DFT results

wurtzite GaN (P63mc), Si on Ga's site next to interstitial N, charge +1, spin 1/2, about Cs symmetry, nucleus: Ga with 4 N at 1.93 to 1.95 Å, 4.55 Å from the atom with the most spin, mean of 2 alike
functional: PBEsol on HSE06 geometries
remark: the isotropic part lacks core polarization
A_iso(⁶⁹Ga): 10.1 MHz
b(⁶⁹Ga) (axial hf term, A∥ = a + 2b): 1.92 MHz